Simulation summary

At the r²SCAN level, Zr migration by the interstitial mechanism in HfSiO4 in I41/amd (path: the lowest for long-range travel along one line, charge +4) (remark: a rival form or path lies close; not checked against measurements) shows a pressure derivative of the migration barrier, dE_m/dP of 1.7 Å^3, a ∂Em/∂ε_biax in the (001) plane, tensile strain positive of -319 meV/% and a strain derivative of the migration barrier for uniaxial stress along [100] (tensile strain positive) of -151 meV/%.